1. perovskite-phase SrTiO3 with 1 lanthanum and 1 lithium co-substituted for strontium in every 4 formula units, minimum-energy configuration among those sampled, fully optimized, Cm symmetry, a ≤ b ≤ c in pseudocubic notation: DFT-PBEsol (remark: not checked against measurements; omits the quantum motion that keeps real SrTiO3 non-polar; includes local shifts around the defects) mean polar displacement of Ti along a 0.000 Å, mean polar displacement of Ti along b 0.120 Å, mean polar displacement of Ti along c 0.128 Å
2. As substituting for one Si atom at a depth of 2.7 Å in Si-terminated IrSi(011), shortest axis b, longest axis c: r²SCAN+rVV10 on rescaled rev-vdW-DF2 geometries (remark: the same calculation in rev-vdW-DF2 missed its lab check on pure metals) substitution energy (As taken from gaseous AsH3 minus 3/2 H2, Si returned to solid Si) 0.57 eV
3. single Al atom on suspended single-layer InSe with one V_Se in the top face: HSE06+rVV10 on r²SCAN+rVV10 geometries (remark: not checked against measurements; a lower state that displaces an atom of the sheet isn't counted) barrier to pass through the sheet from its deepest site 1.68 eV
4. reaction in which Cl2 in water oxidizes the gallium–arsenic bond of the GaAs model cluster Ga(OH)2(H2O)-AsH2, 3 further explicit waters, etchant at 1 mol/L: ωB97M-V/SMD//B3LYP-D4 (remark: this method missed its lab check; includes the metal's uptake of water; the metal may hold too few waters) electronic energy of the reactant complex relative to the separated reactants -64.4 kJ/mol, electronic energy of the product complex relative to the separated reactants -380.2 kJ/mol
5. scandium trialuminide (Pm-3m), free-standing [100] nanowire (d = 1.3 nm), modeled as a periodic Al24Sc8 cell of 32 atoms: DFT-r2SCAN mean change in bond length on relaxing from the ideal cut -0.6 %, largest distance between nuclei across the wire 11.8 Å
6. reaction 2 NH2* → NH3* + NH* on N/Ti-terminated TiN(100): r²SCAN+rVV10//rev-vdW-DF2 (remark: not checked against measurements) reaction energy (each species adsorbed separately) 0.51 eV
7. the gas-phase dissociative electron attachment e⁻ + SiFCl2Br → SiCl2Br⁻ + F: CCSD(T)//ωB97X-D3(BJ) (remark: not checked against measurements) thermochemical threshold energy at 0 K 3.60 eV
8. Si(100)-(2×1) with every dimer capped by one OH and one H, the OH groups aligned on one side of the row, C atom (in C2H6N; bonded to 3 H and N; one of 2 alike) of reacted Sn(NMe2)4 (split into C6H19N3Sn (with H from the slab, on Si) and C2H6N (on Si)), adsorbate coverage of 0.85 per nm²: r²SCAN ΔSCF on r²SCAN+rVV10 geometries (remark: not checked against measurements; other products may be lower) core-level C 1s binding-energy shift (relative to C bonded to 3 H and N in gaseous Sn(NMe2)4) -0.99 eV, initial-state part of the C 1s shift (relative to C bonded to 3 H and N in gaseous Sn(NMe2)4) 0.68 eV, final-state (screening) part of the C 1s shift (relative to C bonded to 3 H and N in gaseous Sn(NMe2)4) -1.67 eV